First-principles data

| Formula | System | Theory | Remark | log10 of the rate of passage through the TS in s⁻¹ per free site from the gas-phase reactant at 1 Torr and 25 °C | log10 of the rate of passage through the TS in s⁻¹ per free site from the gas-phase reactant at 1 Torr and 250 °C | log10 of the rate of passage through the TS in s⁻¹ per free site from the gas-phase reactant at 1 Torr and 600 °C | log10 of the rate constant in s⁻¹ for reaction from the adsorbed state at 25 °C | log10 of the rate constant in s⁻¹ for reaction from the adsorbed state at 250 °C |
|---|---|---|---|---|---|---|---|---|
| Cl-terminated Si(100)-(2×1) (one Cl per dimer atom) | etch step Cl2(g) → Cl (held as an anion, near the surface but with no covalent bond to it) + Cl (on the site's neighbour Si and the site's own Si), with the surface's Si-Si (the named bond) parted (the first reaction of Cl2 near the Si-Si back bond of (*Ge)(*Si)SiCl2; once the site has reacted with 1 Cl2; Ge in place of one of the site's Si neighbours), 1.18 nm² surface cell | transition-state theory on HSE06-D3(BJ)//r2SCAN+rVV10 | r2SCAN+rVV10 missed its lab check on barriers; another bond may react more easily; includes the strain of a crowded layer | -10.8 | -5.1 | -1.8 | -4.2 | 2.7 |